Computed values

Crystal & System & Method & Remark & Median energy of its other sites above the most stable [eV] \\
\hline
an extra N atom in amorphous TaC & mean over cells & r2SCAN on a learned potential's geometries & a learned potential made the glass; too high, as those sites weren't relaxed in DFT & 3.56 \\